DFT results

Calculations on Cl substituting for Cu at the metastable form of the coincidence interface of Al-terminated θ-CuAl2(001) with N-terminated WC-type TaN(0001) (interfacial solute density of one atom per 1.08 nm², 3:15 surface cells in coincidence at 15°, TaN side strained by 0.1% and -3.7%) with r2SCAN (remark: not checked against measurements; an idealized interface, with no sites tried inside the TaN; the clean interface may be only metastable; a lower structure may exist; the solute relaxes over 1 Å off that site) yield an E_seg,min (from a substitutional site in bulk CuAl2, negative if bound) of -2.67 eV.
With BEEF-vdW on rescaled rev-vdW-DF2 geometries, we obtain for F in-diffusion at Al/Ir-terminated IrAl(110) (2.0 F atoms/nm², from the lowest-energy site within 2.15 Å below the surface to the lowest-energy site at a depth of 2.15–4.3 Å) (remark: not checked against measurements; a whole plane shifted sideways, so it may depend on the slab's size) an energy barrier for the entire pathway, neglecting zero-point vibrational energy of 0.81 eV.
Calculations on the gas-phase dissociative electron attachment e⁻ + n-Si4H10 → SiH3SiH2SiH2SiH2⁻ + H (parent molecule: tetrasilane) with PBE0-D3(BJ)//ωB97X-D3(BJ) (remark: not checked against measurements) yield a minimum energy thermochemically required for the reaction at 0 K of 1.55 eV.
With r2SCAN+rVV10, we obtain for Ce-doped tetragonal HfO2 (P42/nmc) with 6.25% of the cation sites substituted (epitaxially strained to the (111) plane of the polar phase at +3% biaxial strain, in its own lowest-energy orientation, single Hf30Ce2O64 SQS) (remark: not checked against measurements; the tetragonal cell is distorted, and is tetragonal only on average) a mean high-frequency relative permittivity of 4.86.
Calculations on a pair of neutral Zn and Sr atoms in vacuum (state: lowest found, energy reference: free atoms) with scalar-relativistic ωB97M-V (remark: not checked against measurements) yield a pair potential V(r) at r = 0.6 Å of 1033.5 eV, a pair potential V(r) at r = 0.7 Å of 569.8 eV, a pair potential V(r) at r = 0.8 Å of 328.9 eV, a pair potential V(r) at r = 0.9 Å of 201.0 eV, a pair potential V(r) at r = 1 Å of 128.7 eV and a pair potential V(r) at r = 1.1 Å of 84.88 eV.
Calculations on an In atom (bonded to 6 O; 3.19 Å from the defect) at interstitial H (charge -1; as a hydroxyl; nearest metals In at 2.7 Å, In at 2.7 Å, In at 2.8 Å, In at 3.0 Å and In at 3.1 Å) in In2O3 with an amorphous structure with HSE06 on r2SCAN geometries (remark: such values missed their lab check, which had only other elements; a learned potential made the glass; it may ionize in a larger cell; metals trap two of the electrons, and in HSE06 such forms are almost never as stable as charge +1) yield a QCC C_Q for In-115 of 199 MHz.
Calculations on gaseous Ru(OMe)3 (name: trimethoxoruthenium) with B2GP-PLYP-D3(BJ)//ωB97X-D3(BJ) yield an electronic energy of the quartet relative to the doublet of 0.48 eV.
Calculations on sulfur on the oxygen site (SO) in baddeleyite-type HfO2 (O sublattice position coordinated by 3 Hf atoms, mean separation 2.08 Å, total spin magnetization 0 μB (charge state +6), 1 μB (charge state +5), metastable state of the +6 defect) with r2SCAN (remark: it has rearranged away from the named sites; the same atoms are lower as another defect; one charge is never the lowest (negative U); an unsure charge correction; one vibration describes it poorly; the host also self-traps holes; such barriers missed their lab check, and real ones can be far lower) yield a classical thermal barrier for hole capture from the 1D configuration-coordinate model, starting charge state +5 of 0.81 eV.
Calculations on a copper interstitial (Cu_i) in rutile MgF2 with r2SCAN (remark: the spin is unsure; a lower state may be missing) yield a local magnetic moment on the Cu atom in charge state +2, within its PAW sphere of 0.76 μB and a local magnetic moment on the Cu atom in charge state 0, within its PAW sphere of 0.27 μB.
Calculations on AlH2Cp adsorbed on Al-terminated γ-TiAl(110) with rev-vdW-DF2 (remark: a bond is so stretched that an adsorbate may be little more than its pieces; some starts fell apart, so it may be short-lived) yield a ΔE_ZPE upon adsorption of 0.05 eV, a net charge of the adsorbed species by Bader analysis of -1.33 e, a work function shift on adsorption at 1 adsorbate per 1.37 nm² of -0.31 eV and a top harmonic vibrational frequency of the adsorbed species of 3135 cm^-1.
With PBEsol, we obtain for perovskite SrTiO3 with 4 Ca for Sr in 8 formula units (one quasi-random cell, (110) film clamped to the lattice of SrRuO3, space group P1, pseudocubic axes a ≤ b) (remark: not checked against measurements; functionals give different space groups; for one orientation of the dopants) a unit cell parameter a of 3.832 Å, a lattice parameter b of 3.912 Å, a cell length c of 3.900 Å and a formula-unit volume of 58.46 Å3.
Calculations on a threefold-coordinated C atom with one dangling bond and three Si neighbours, near the interface between Al2O3 and 4H-SiC(0001) (C-face (000-1) 4H-SiC under study at interface 2 with Al2O3, defect depth 1.1 Å in the 4H-SiC) with HSE06 (remark: one site in one model; this method failed its lab check) yield a trap energy ET − EV for the 0/-1 transition, with EV of 4H-SiC of 1.27 eV.
Calculations on SF4 adsorbed on silicon (100)-(2×1) terminated with one Cl per dimer atom (coverage 0.85 per nm², reacted: split into SF2 (unbound) and 2 × F (on Si), 2 S-F bonds opened) with HSE06-D3//r2SCAN+rVV10 (remark: not checked against measurements; other products may be lower) yield an adsorption energy with surface reaction, referenced to the gas-phase molecule (exothermic negative) of -2.44 eV.
With rev-vdW-DF2//r2SCAN+rVV10, we obtain for H2 adsorbed on a full inhibitor layer of aniline (bound by aniline → C6H6N* + ½ H2; 2.0 per nm²) on clean (110) surface of tungsten (1.48 nm² supercell) (remark: r2SCAN+rVV10 missed its lab check on layers' densities and losses; includes a rearrangement of the surface; the adsorbed molecule has a nearly broken bond) an adsorption energy for molecular (undissociated) adsorption, negative if favorable of -0.24 eV.
Calculations on the vacancy-gallium pair (VO–GaSn) in rutile SnO2 in P42/mnm (most stable geometry for each charge state) with DD-r2SCAN (remark: the supercell may bias an open shell's anisotropy; not checked against measurements) yield a lowest principal elastic dipole moment at charge +2 and EF = Ev (positive sign: defect expands the lattice) of -19.4 eV, a median eigenvalue of Pij for q = +2 and EF = Ev (positive = lattice expansion) of -0.8 eV and a largest eigenvalue of the defect force-dipole tensor at charge +2, with the Fermi level at the valence band edge (positive when the defect expands the lattice) of 13.0 eV.
Calculations on C2H6 on the (111) surface of copper with optB88-vdW//rev-vdW-DF2 (remark: the same calculation in rev-vdW-DF2 missed its lab check) yield an energy of adsorption (negative = exothermic) of -0.27 eV and a formation energy relative to CH4(g) and H2(g) of 0.45 eV.
Calculations on the product complex of the gas-phase reaction Hf(CH3O)3Cp + HOSiH2OSiH2OH → Hf(OSiH2OSiH2OH)(CH3O)2Cp + CH3OH (singlet; second reactant: a molecular model of a pair of neighbouring silanols; surface modeled: silica) with PW6B95-D3(BJ)//ωB97X-D3(BJ) (remark: not checked against measurements) yield an enthalpy at 298 K with respect to the infinitely separated reactants of -98.2 kJ mol⁻¹.
With r2SCAN+rVV10, we obtain for a single Ru adatom on Ru(0001) with Pt in a quarter of its top layer (remark: the added element's arrangement is assumed) a d_min(adatom–Ru) at the saddle point of the lowest-energy hopping path of 2.35 Å, a transition-state height above the clean surface's topmost atom, for the lowest-barrier hop of 1.90 Å, a net Bader charge at the saddle point of the lowest-energy hopping path of 0.21 e and a magnitude of the Hirshfeld atomic spin population N↑ − N↓ of the adatom at the easiest hop's saddle point of 2.44 μB.
With PBEsol, we obtain for a random distribution of tungsten vacancies in tetragonal W2N in I41/amd (concentration 5% on the tungsten sublattice, 3.1 per 100 sites overall) a D_calc of 17.2 g/cm^3 and a volume dilatation referred to a perfect lattice of as many sites (uncertain by no less than 0.5 percentage points) of -0.9 %.
With r2SCAN-D4//ωB97X-D3(BJ), we obtain for the gas-phase dissociative ionization e⁻ + SeH(OEt) → Se(OEt) + H⁺ + 2 e⁻ (remark: not checked against measurements) a minimum energy thermochemically required for the reaction at 0 K of 16.49 eV.
Calculations on Be-doped wurtzite Zn0.67Mg0.33O with Be on 16.7% of cation sites (σ = 0, monodomain, single SQS configuration, Zn24Mg16Be8O48) with PBEsol (remark: not checked against measurements) yield an e33 piezoelectric coefficient of 1.38 C/m2, an e31 piezoelectric coefficient of -0.62 C/m2, an e15 piezoelectric coefficient of -0.43 C/m2 and an effective piezoelectric stress coefficient e31,f of a clamped film of -1.33 C/m2.
Calculations on Cl_i defect in amorphous In-Zn oxide, cation ratio In:Zn = 1:5 (at a site where it relaxes in charge state -1 to a chloride ion with Cl–Zn bond lengths of 2.35, 2.52 and 2.61 Å, Fermi level at the CBM, relative to ½Cl2) with DD-PBE0 (remark: a learned potential made the glass; not checked against measurements; one site in one model) yield a defect formation energy, q = -1 of -0.88 eV.
Calculations on the reaction O-H* + TiCl4 → O-TiCl3* + HCl (first ligand exchange) on hydroxylated anatase TiO2(001), with 4.7 terminal OH per nm² (1.28 nm² cell) with r2SCAN+rVV10 (remark: other bonds change too) yield a qB(reacting H, TS) of 0.53 e, a qB(reacting Ti, TS) of 2.10 e and a qB(reacting Cl, TS) of -0.58 e.
Calculations on an isolated pair of neutral Na and Re atoms (lowest electronic state found, classical scattering by the repulsive part of the potential, by centre-of-mass energy) with scalar-relativistic PBE0 (remark: not checked against measurements) yield a momentum transfer cross-section σmt at a collision energy of 100 eV of 3.63 Å², a momentum transfer cross-section σmt at a collision energy of 300 eV of 2.14 Å², a momentum transfer cross-section σmt at a collision energy of 1000 eV of 1.10 Å² and a momentum transfer cross-section σmt at a collision energy of 3000 eV of 0.553 Å².
Calculations on cadmium-doped HfO2 in the polar Pca2_1 phase, Cd on 3.12% of cation sites with compensating V_O on 1.56% of O sites (stress-free, one Hf31CdO63 SQS, homogeneous ferroelectric reversal, oxygen shifting across the cation planes via the Pbcm phase) with r2SCAN+rVV10 (remark: this method missed its lab check; real films switch at far lower fields) yield a theoretical intrinsic coercivity from the steepest slope of the polarization-reversal path, forward of 18.0 MV/cm and an intrinsic coercive field for backward switching, from the steepest slope of the energy path of 18.0 MV/cm.
Calculations on La3Sn7 in Cmmm (r2SCAN structure, axes a < c < b) with HSE06 yield a mean Fermi velocity vF of 6.97 ×10⁵ m/s.
Calculations on a Cl atom (bonded to Ge; accepting 2 H bonds from O; one of 2 alike) of intact adsorbed GeCl2 on (0001)-oriented α-Al2O3 with its surface hydroxylated to 15.3 bridging OH per nm² (surface coverage 0.73 nm⁻²) with HSE06 ΔSCF on r2SCAN+rVV10 geometries (remark: not checked against measurements) yield a Cl 2p3/2 binding energy shift relative to Cl bonded to Ge in gas-phase GeCl2 of -2.89 eV.
Calculations on e + RhOI → O + RhI+ + 2e (dissociative ionization, gas phase) with B2GP-PLYP-D3(BJ)//ωB97X-D3(BJ) (remark: not checked against measurements; includes a large, rough spin-orbit shift; a ground state's spin is unsure) yield a minimum energy thermochemically required for the reaction at 0 K of 12.32 eV.
Calculations on the gas-phase dissociation Al(NEt2)2⁺ → Al(NEt2)⁺ + NEt2 with ωB97M-V//ωB97X-D3(BJ) (remark: not checked against measurements) yield a 0 K dissociation energy of 4.13 eV.
Calculations on an ordered monolayer of the alkene C12H7F17 (Ge-H* + R-CH=CH2 → Ge-CH2CH2R*, R = 1H,1H,2H,2H-perfluorodecyl) on H:Ge(100)-(2×1) with one Ge–H bond per dimer atom (3.13 × 10¹⁴ molecules/cm², 2 per cell) with r2SCAN+rVV10 on rev-vdW-DF2 geometries (remark: not checked against measurements) yield a per-molecule reaction energy ΔEr (from the uncoated surface and gaseous reactant, ΔEr < 0 favorable) of -2.29 eV.
Calculations on the reaction La* + 3 F* + 2 NH3(g) → La vacancy + LaF3(NH3)2(g) at a top La atom (originally bonded to 9 F) on LaF3(0001) (1.33 nm² cell) with rev-vdW-DF2//r2SCAN+rVV10 (remark: not checked against measurements) yield an overall ΔE per removed atom of 3.66 eV.
With ωB97M-V without VV10//ωB97X-D3(BJ), we obtain for gaseous IrOCl4 (name: tetrachlorooxoiridium) a μ_tot of 0.27 D.